Computed values

| Compound | Symmetry | System | Functional | Remark | Result |
|---|---|---|---|---|---|
| non-crystalline In–Ga–Zn oxide with [In]:[Ga]:[Zn] = 5:1:6 | - | Zn atom (bonded to 4 O; 3.24 Å from the defect) at an O vacancy (charge 0; the missing O was bonded to 1 In and 2 Zn; nearest metals In at 1.3 Å, Zn at 1.7 Å, Zn at 2.7 Å, Zn at 2.8 Å and Zn at 3.2 Å) | DFT-r2SCAN | not checked against measurements; a learned potential made the glass; includes a lasting rearrangement of the glass; with the core hole its sign may differ | ΔE<sub>B</sub>(Zn 1s, initial state) with respect to the pristine-film Zn average 0.54 eV; initial-state zinc 1s core-electron binding energy minus that of the same atom without the defect 0.45 eV |
| surface dissociation step H<sub>2</sub>(ad) → 2 H(ad) on rhodium(111) with a pre-existing fluorine coverage of 11.9 atoms per nm² | - | in-plane cell area 1.01 nm² | optB88-vdW//rev-vdW-DF2 | not checked against measurements | reaction energy at infinite separation of the adsorbed species 0.75 eV |
| SiHMe3 adsorbed on bare β-Si3N4(0001) | - | coverage 0.67 per nm², reacted: split into SiC2H7 (on N and Si) and CH3 (on Si), 1 Si-C bond opened | rev-vdW-DF2//r2SCAN+rVV10 | not checked against measurements; the surface is metastable, as it has a lower form; other products may be lower | ΔE<sub>ads</sub>, reactive, from the gas phase (exothermic < 0) -4.00 eV |
| baddeleyite (zirconium(IV) oxide) | - | substitutional Al impurity at the Zr site adjacent to a substitutional Ge impurity at the Zr site (Al<sub>Zr</sub>–Ge<sub>Zr</sub>), charge 0, spin 1/2, about C1 symmetry, nucleus: O with 1 Al at 1.93 Å and 1 Zr at 2.21 Å, with the most spin | r2SCAN on HSE06 geometries | a lower, rearranged state exists; in a test radical the isotropic part was over 25% off the all-electron value | Fermi contact hyperfine coupling a<sub>iso</sub> of ¹⁷O -98.2 MHz; ¹⁷O dipolar hyperfine coupling T (A∥ = a<sub>iso</sub> + 2T) -116 MHz |
| amorphous HfO2 with 6.7 OH per nm² | - | Ti atom (bonded to 4 I, and to 2 O of the surface) of intact adsorbed TiI4, coverage 0.84 per nm² | HSE06 ΔSCF on r2SCAN+rVV10 geometries | its lab check passed, but had no case like this; one small patch, and a learned potential made the glass; its calibration, in a metal, may not carry over; less sure, as electrons probably drifted into a level that the hole pulls down; less sure for a transition metal in a compound | E<sub>B</sub>(Ti 2p3/2) (adsorbate-free surface E<sub>vac</sub> = 0, calibrated to one experimental line) 461.90 eV |
| amorphous Hf2Si2O5N2 | - | reaction Hf-O + H2 → Hf-H + H-O of one molecule with one Hf-O bond, at one 2.33 Å bond picked as typical, with the attacked Hf bonded to 5 O and 2 N, and the leaving O to 1 Si and 2 Hf at angles of 87° and 108° to the bond, before the molecule comes | r2SCAN+rVV10 | a learned potential made the glass | Bader atomic charge Q of the attacked hafnium centre 2.57 e; partial charge (Bader) on the leaving O -1.49 e |
| amorphous InGaZnO4 (cooled at 3 K/ps) | - | O atom (bonded to 2 In and 1 Ga; to 3 In and 1 Ga without the defect; 1.65 Å from the defect) at interstitial H (charge -1; as a hydroxyl; nearest metals Ga at 2.4 Å, Zn at 2.4 Å, In at 2.5 Å, In at 2.8 Å and Ga at 3.3 Å) | DFT-r2SCAN | such values missed their lab check; a learned potential made the glass; it may ionize in a larger cell; metals trap two of the electrons, and in HSE06 such forms are almost never as stable as charge +1; includes a lasting rearrangement of the glass | NQCC C_Q for ¹⁷O 4.62 MHz; quadrupolar asymmetry 0.12 |
| near-interface P vacancy, HfO<sub>2</sub> on In-terminated (001) InP | - | 2.0 Å into the InP from interface 2, the lower cation-terminated (001) face of InP against HfO2, at a site bonded to 4 In | DFT-HSE06 | one site in one model; includes a wider rearrangement of the stack; this method missed its lab check | U_eff = E(q+1) + E(q−1) − 2E(q) at q = +1 0.90 eV; U_eff = E(q+1) + E(q−1) − 2E(q) at q = 0 0.03 eV; U_eff = E(q+1) + E(q−1) − 2E(q) at q = -1 0.63 eV |
| rhombohedral yttrium oxide fluoride | - | substitutional Re impurity at the Y site (Re<sub>Y</sub>) | DFT-r2SCAN | this charge state isn't settled | Re–O nearest-neighbour bond length for charge +1 2.00 angstrom; off-centre displacement of the Re atom at charge +1 0.25 angstrom |
| HF<sub>2</sub>⁻ attack on a Si(OSiH<sub>3</sub>)(OH)<sub>2</sub>-OSiH<sub>3</sub> cluster representing SiO<sub>2</sub> with Si–O bond rupture in aqueous medium | - | associative pathway, 2 additional explicit waters, etchant concentration 1 mol/L | DLPNO-CCSD(T)/CBS//B3LYP-D4 plus ωB97M-V/SMD solvation | this method missed its lab check; the change with temperature is unreliable | log10 of the pseudo-first-order Eyring rate constant per bond in s⁻¹ at 80 °C and 1 mol/L etchant 4.4 |
| a 6-atom Co cluster on bare α-MoO3(010) | - | lowest form found, unreacted with the surface | r2SCAN+rVV10 | this method missed its lab check; an atom lies within the surface; includes the cost of raising sunken adatoms to the surface; the flat form isn't level | energy gain per atom on clustering of isolated adatoms (positive if clustering is favourable) -0.69 eV |
| 2×1 reconstructed Si<sub>0.5</sub>Ge<sub>0.5</sub>(100) surface, each dimer atom bearing one H, with O added at a density of 13.1 per square nanometre | - | recoil ejection of SiO2(OH)2 from the surface, kick along the outward normal to the group SiO2(OH)2 as a whole with ligands that it shared with its neighbours, which has 1 O-Ge and 1 O-Si bonds to the surface and whose Si lies 1.80 Å below the highest atom, 1.22 nm² cell at 0 K | DFT-r2SCAN | - | pre-recoil O–Ge bond distance between the kicked species and the surface 1.81 angstrom; pre-recoil O–Si bond distance between the kicked species and the surface 1.61 angstrom; mean silicon-oxygen bond length within the group before the kick 1.62 angstrom; mean oxygen-hydrogen bond length within the group before the kick 0.96 angstrom; pre-recoil total Bader charge of the fragment -1.42 e |
| Ru (elemental ruthenium) | P6<sub>3</sub>/mmc | H-O interstitial pair, pair at 4.86 Å in a cell of 96 lattice sites, no bridging host atoms, 6 Ru in the first shell of H, 4 in that of O | PBEsol on rescaled r2SCAN geometries | not checked against measurements | E<sub>bind</sub> (> 0 attractive, < 0 repulsive) -0.010 eV |
| reaction Ti(N(CH3)2)4* → Ti(CH3NCH2)(N(CH3)2)3* + H* on Si-terminated C54-TiSi2(111) precovered with 8.8 Si per nm² | - | in-plane cell area 1.82 nm² | harmonic transition-state theory on r2SCAN+rVV10//rev-vdW-DF2 | the same calculation in rev-vdW-DF2 missed its lab check on clean surfaces' barriers; the search may have missed a lower arrangement of the layer; may be too fast, as any rise to the separated fragments isn't counted | log₁₀ of the forward rate constant k<sub>f</sub> (s⁻¹) at 200 °C 1.5; common logarithm of the reaction probability per molecule striking the surface from the gas at 300 °C -1.3 |
| zinc-blende gallium monoarsenide | - | O interstitial defect (O<sub>i</sub>), charge -2, Td symmetry, local vibrational mode: the only one, 3-fold degenerate | HSE06 at r2SCAN's lattice | - | harmonic vibrational frequency (64-site supercell, single k-point) 406 cm⁻¹ |
| F-43m CdTe host with copper incorporated at 3.12% of the cadmium lattice positions (4.5×10²⁰ cm⁻³) | - | ordered doping with neutral centers, lattice parameters constrained to undoped r2SCAN+rVV10 values, excluding spin-orbit coupling | TASK on r2SCAN geometries | not checked against measurements | number of delocalised holes introduced per dopant 1 |